DFT results

Cd2Zn4S3Se3 [Pm, No. 6], Hg-on-Zn substitution (HgZn) (site 1 of 4), 1 in 8 | vdW-DF2 (remark: doubtful: it includes the strain energy of another functional's geometry) | ΔE_sub 1.8 eV
CdIn2S2Se2 [C2, No. 5], Al-on-In substitution (AlIn) (site 1 of 2), 1 in 10 | HSE06 | ΔE_sub -1.1 eV
Co5Ga3 [Cmmm], In substituting for Ga (8-fold site), 1 in 12 | r²SCAN (remark: doubtful: two programs disagree under PBEsol) | ΔE_sub 1.2 eV
Ti5ZnGa2 [C2/m, No. 12], Hg-on-Zn substitution (HgZn), 1 in 4 | HSE06 | ΔE_sub 0.0 eV
MgAl2Se4 [I-42m, No. 121], P-on-Se substitution (PSe), 1 in 20 | PBEsol | ΔE_sub 2.0 eV
Y6CuSe3S2 [C2/m], C substituting for S, 1 in 8 | PET-OMAD-S (machine-learned potential) | ΔE_sub 3.4 eV
Cu3AlTe4 [P-43m], Ga substituting for Al, 1 in 4 | HSE06 | ΔE_sub 0.6 eV
HfZrSn [P4/nmm, No. 129], Ga-on-Sn substitution (GaSn), 1 in 8 | PBEsol | ΔE_sub 0.2 eV
rhombohedral LaAlO3, W-on-Al substitution (WAl), 1 in 8 | r²SCAN (remark: doubtful) | ΔE_sub 6.0 eV
1T-HfTe2, Pb-on-Hf substitution (PbHf), 1 in 9 | MACE-MPA-0 (machine-learned potential) (remark: doubtful: it includes the strain energy of another functional's geometry) | ΔE_sub 2.5 eV
PtNi2Cu5 [Pbam, No. 55], Zn-on-Pt substitution (ZnPt), 1 in 4 | PBEsol | ΔE_sub -0.2 eV
Sr2PAt [R-3m, No. 166], S-on-P substitution (SP), 1 in 7 | PET-MAD-S 1.6 (machine-learned potential) | ΔE_sub -2.1 eV